DFT results

| crystal | symmetry | system | functional | remark | result | measured |
|---|---|---|---|---|---|---|
| Ag2CuAl | P4/mmm, tetragonal | on the lattice of Ni2CuAl | EAM (force field) | doubtful: it relaxed to a cell whose proportions differ from the given one's by over 8% | shear modulus (Hill average) 52.76 GPa; Young's modulus (Hill average) 147.1 GPa; elastic constant C11 264.4 GPa; elastic constant C12 237.1 GPa; elastic constant C13 206.8 GPa; elastic constant C33 262.9 GPa | - |
| Ag2CdSnSe4 | Ama2, orthorhombic | - | PET-OMat-S (machine-learned potential) | - | shear modulus (Hill average) 9.34 GPa; Young's modulus (Hill average) 25.97 GPa; highest zone-centre vibration of the computed cell 200.6 cm⁻¹; energy relative to the I-42m order 66.28 meV/atom; Poisson's ratio (Hill average) 0.391; longitudinal speed of sound in a polycrystal 3.104 km/s | - |
| Cd6ZnS3Te4 | R3m, rhombohedral | - | Stillinger-Weber (force field) | - | shear modulus (Hill average) 24.92 GPa; Young's modulus (Hill average) 63.93 GPa; elastic constant C11 81.42 GPa; elastic constant C12 31.51 GPa; elastic constant C13 30.95 GPa; elastic constant C33 92.17 GPa | - |
| NbVPt14 | Imm2, orthorhombic | - | SevenNet-0 (machine-learned potential) | - | shear modulus (Hill average) 45.85 GPa; Young's modulus (Hill average) 129.6 GPa; Poisson's ratio (Hill average) 0.414; longitudinal speed of sound in a polycrystal 4.050 km/s; transverse speed of sound in a polycrystal 1.553 km/s; elastic Debye temperature 209.4 K | - |
| HoKSe2 | R-3m | - | PET-OMat-S (machine-learned potential) | - | shear modulus (Hill average) 23.24 GPa; Young's modulus (Hill average) 57.49 GPa; elastic constant C11 75.31 GPa; elastic constant C12 20.80 GPa; elastic constant C13 19.54 GPa; elastic constant C33 59.46 GPa | - |
| Li2InGaSe2Te2 | P1 | - | PET-OMAD-S+D3(BJ) (machine-learned potential) | - | shear modulus (Hill average) 12.36 GPa; Young's modulus (Hill average) 33.05 GPa; highest zone-centre vibration of the computed cell 467.5 cm⁻¹; energy relative to the C2 order 33.92 meV/atom; Poisson's ratio (Hill average) 0.337; longitudinal speed of sound in a polycrystal 3.205 km/s | - |
| VNi7 | P-6m2, hexagonal | on the lattice of HfNi7 | PBEsol | - | shear modulus (Hill average) 68.58 GPa; Young's modulus (Hill average) 179.5 GPa; elastic constant C11 258.2 GPa; elastic constant C12 110.4 GPa; elastic constant C13 93.93 GPa; elastic constant C33 295.7 GPa | - |
| Rb2K2HgP2 | R-3m, rhombohedral | - | PET-OMat-S (machine-learned potential) | - | shear modulus (Hill average) 7.22 GPa; Young's modulus (Hill average) 18.63 GPa; elastic constant C11 25.28 GPa; elastic constant C12 10.05 GPa; elastic constant C13 6.55 GPa; elastic constant C33 36.44 GPa | - |
| HfTa3Si2C6 | P3m1 | - | PET-OMAD-S (machine-learned potential) | - | shear modulus (Hill average) 73.49 GPa; Young's modulus (Hill average) 196.2 GPa; elastic constant C11 322.8 GPa; elastic constant C12 127.9 GPa; elastic constant C13 140.1 GPa; elastic constant C33 325.6 GPa | - |
| Ba2Zn7Al | P-4m2 | - | SevenNet-0 (machine-learned potential) | - | shear modulus (Hill average) 10.38 GPa; Young's modulus (Hill average) 28.44 GPa; elastic constant C11 47.70 GPa; elastic constant C12 21.82 GPa; elastic constant C13 35.38 GPa; elastic constant C33 61.55 GPa | - |
| Hg3Al2Se6 | R3 | - | MACE-MPA-0 (machine-learned potential) | - | shear modulus (Hill average) 13.60 GPa; Young's modulus (Hill average) 35.17 GPa; elastic constant C11 42.01 GPa; elastic constant C12 19.29 GPa; elastic constant C13 17.46 GPa; elastic constant C33 65.78 GPa | - |
| NiAg2Sn4 | C2/m, monoclinic | - | PET-OMat-S (machine-learned potential) | - | shear modulus (Hill average) 25.13 GPa; Young's modulus (Hill average) 66.88 GPa; Poisson's ratio (Hill average) 0.330; longitudinal speed of sound in a polycrystal 3.504 km/s; transverse speed of sound in a polycrystal 1.763 km/s; elastic Debye temperature 210.1 K | - |
| Cu2GeSn3O6 | Cm | - | MACE-MPA-0 (machine-learned potential) | - | shear modulus (Hill average) 26.35 GPa; Young's modulus (Hill average) 71.73 GPa; Poisson's ratio (Hill average) 0.361; longitudinal speed of sound in a polycrystal 4.704 km/s; transverse speed of sound in a polycrystal 2.193 km/s; elastic Debye temperature 289.0 K | - |
| Co3Au7 | C2/m, monoclinic | - | MACE-MPA-0 (machine-learned potential) | - | shear modulus (Hill average) 31.93 GPa; Young's modulus (Hill average) 88.68 GPa; Poisson's ratio (Hill average) 0.389; longitudinal speed of sound in a polycrystal 3.324 km/s; transverse speed of sound in a polycrystal 1.419 km/s; elastic Debye temperature 188.4 K | - |
| AcCd2BiO6 | R3, rhombohedral | - | MACE-MPA-0 (machine-learned potential) | - | shear modulus (Hill average) 37.51 GPa; Young's modulus (Hill average) 100.3 GPa; elastic constant C11 171.3 GPa; elastic constant C12 97.59 GPa; elastic constant C13 70.93 GPa; elastic constant C33 123.1 GPa | - |
| periclase (MgO) | - | - | LDA+U | - | shear modulus (Hill average) 136.1 GPa; Young's modulus (Hill average) 324.4 GPa; elastic constant C11 333.5 GPa; elastic constant C12 96.74 GPa; elastic constant C44 149.3 GPa | shear modulus 128 GPa, Young's modulus 320 GPa (cubic), C11 289 GPa (rock-salt), C12 95.1 GPa (periclase, single crystal, 298 K), C44 154.6 GPa (rock-salt, single crystal, 293 K) |
| La2Ir3CuZn4 | P-4m2, tetragonal | - | PET-OMat-S (machine-learned potential) | - | shear modulus (Hill average) 22.72 GPa; Young's modulus (Hill average) 63.66 GPa; elastic constant C11 137.0 GPa; elastic constant C12 82.26 GPa; elastic constant C13 96.93 GPa; elastic constant C33 142.5 GPa | - |
| MnSiN2 | P63/mmc | - | SevenNet-l3i5 (machine-learned potential) | not the ground state; doubtful: it relaxed to a cell whose proportions differ from the given one's by over 8% | shear modulus (Hill average) 56.31 GPa; Young's modulus (Hill average) 150.4 GPa; elastic constant C11 165.1 GPa; elastic constant C12 80.07 GPa; elastic constant C13 140.1 GPa; elastic constant C33 586.6 GPa | - |
| ordered TiGa0.5Al1.5 | R-3m, rhombohedral | - | r²SCAN | - | shear modulus (Hill average) 102.5 GPa; Young's modulus (Hill average) 240.1 GPa; elastic constant C11 258.5 GPa; elastic constant C12 51.08 GPa; elastic constant C13 54.66 GPa; elastic constant C33 258.2 GPa | - |
| Ru3Co4Ni | Pm, monoclinic | - | MACE-MPA-0 (machine-learned potential) | - | shear modulus (Hill average) 123.7 GPa; Young's modulus (Hill average) 314.3 GPa; Poisson's ratio (Hill average) 0.270; longitudinal speed of sound in a polycrystal 6.210 km/s; transverse speed of sound in a polycrystal 3.485 km/s; elastic Debye temperature 501.9 K | - |
| CdOsCl6 | R-3, rhombohedral | - | SevenNet-0 (machine-learned potential) | - | shear modulus (Hill average) 9.98 GPa; Young's modulus (Hill average) 26.15 GPa; elastic constant C11 37.29 GPa; elastic constant C12 14.70 GPa; elastic constant C13 16.14 GPa; elastic constant C33 38.58 GPa | - |
| Mg6MnO8 | Fm-3m, cubic | - | PBEsol | - | shear modulus (Hill average) 107.7 GPa; Young's modulus (Hill average) 259.9 GPa; elastic constant C11 274.6 GPa; elastic constant C12 84.31 GPa; elastic constant C44 116.9 GPa; largest spin moment on one atom 2.749 μB | - |
| NaBa2O6Br | Fm-3m, cubic | - | MACE-MPA-0 (machine-learned potential) | - | shear modulus (Hill average) 39.58 GPa; Young's modulus (Hill average) 100.0 GPa; elastic constant C11 119.5 GPa; elastic constant C12 46.04 GPa; elastic constant C44 41.61 GPa; Poisson's ratio (Hill average) 0.264 | - |
| Cs2H2SSe | P-1, triclinic | P-1 order with 100% unlike pairs | r²SCAN | - | shear modulus (Hill average) 3.80 GPa; Young's modulus (Hill average) 10.19 GPa; highest zone-centre vibration of the computed cell 2656 cm⁻¹; Poisson's ratio (Hill average) 0.342; longitudinal speed of sound in a polycrystal 2.212 km/s; transverse speed of sound in a polycrystal 1.084 km/s | - |
| Sr2Pd2TeSeO12 | C2 | - | MACE-MPA-0 (machine-learned potential) | - | shear modulus (Hill average) 39.10 GPa; Young's modulus (Hill average) 102.3 GPa; Poisson's ratio (Hill average) 0.308; longitudinal speed of sound in a polycrystal 5.258 km/s; transverse speed of sound in a polycrystal 2.769 km/s; elastic Debye temperature 380.4 K | - |
| Fe4Pd3 | I4/mmm, tetragonal | - | EAM (force field) | - | shear modulus (Hill average) 37.38 GPa; Young's modulus (Hill average) 103.7 GPa; elastic constant C11 249.4 GPa; elastic constant C12 114.3 GPa; elastic constant C13 159.5 GPa; elastic constant C33 149.1 GPa | - |
| AlGaS3 | Pmm2, orthorhombic | - | PET-OMAD-S (machine-learned potential) | - | shear modulus (Hill average) 19.41 GPa; Young's modulus (Hill average) 48.16 GPa; Poisson's ratio (Hill average) 0.241; longitudinal speed of sound in a polycrystal 4.344 km/s; transverse speed of sound in a polycrystal 2.538 km/s; elastic Debye temperature 302.5 K | - |
| Rh7Al | Fm-3m, cubic | - | GFN1-xTB (tight binding) | - | shear modulus (Hill average) 104.3 GPa; Young's modulus (Hill average) 263.2 GPa; elastic constant C11 281.5 GPa; elastic constant C12 135.1 GPa; elastic constant C44 132.2 GPa; Poisson's ratio (Hill average) 0.262 | - |
| NbB2 | P63/mmc, hexagonal | on the lattice of WB2 | PET-OMAD-S (machine-learned potential) | - | shear modulus (Hill average) 236.5 GPa; Young's modulus (Hill average) 574.5 GPa; elastic constant C11 593.4 GPa; elastic constant C12 143.1 GPa; elastic constant C13 203.4 GPa; elastic constant C33 773.2 GPa | unstrained NbB2 (P6/mmm): Young's modulus 637.43 GPa (293 K) |
| ordered NbTiRuAl0.75Ga0.25 | P-43m, cubic | - | PET-OMat-S (machine-learned potential) | - | shear modulus (Hill average) 58.61 GPa; Young's modulus (Hill average) 157.4 GPa; elastic constant C11 215.7 GPa; elastic constant C12 142.1 GPa; elastic constant C44 80.05 GPa; Poisson's ratio (Hill average) 0.343 | - |
| Ti4AlSiC2 | P-6m2 | - | PET-OMat-S (machine-learned potential) | - | shear modulus (Hill average) 113.0 GPa; Young's modulus (Hill average) 270.2 GPa; elastic constant C11 289.4 GPa; elastic constant C12 79.74 GPa; elastic constant C13 67.48 GPa; elastic constant C33 322.3 GPa | - |
| Pd3Al | Pm-3m, cubic | - | PET-MAD-S 1.6 (machine-learned potential) | - | shear modulus (Hill average) 62.51 GPa; Young's modulus (Hill average) 165.8 GPa; elastic constant C11 207.1 GPa; elastic constant C12 134.6 GPa; elastic constant C44 90.06 GPa; Poisson's ratio (Hill average) 0.326 | - |